tetragonal Ag₂BeGeO₄ (I4̄, tetragonal), CB electrons by HSE06 with spin–orbit coupling => thermoelectric power (TEP) at 600 K with doping of 1e+18 per cubic centimetre -449 μV/K, thermoelectric power (TEP) at 600 K with doping of 1e+19 per cubic centimetre -255 μV/K, thermoelectric power (TEP) at 600 K with doping of 1e+20 per cubic centimetre -94 μV/K
monoclinic ZnMo₂O₇ (P2₁, monoclinic), p-type carriers by r2SCAN with spin–orbit coupling => thermoelectric power (TEP) at 600 K with doping of 1e+18 per cubic centimetre 801 μV/K, thermoelectric power (TEP) at 600 K with doping of 1e+19 per cubic centimetre 603 μV/K, thermoelectric power (TEP) at 600 K with doping of 1e+20 per cubic centimetre 405 μV/K, thermoelectric power (TEP) at 600 K with doping of 1e+21 per cubic centimetre 211 μV/K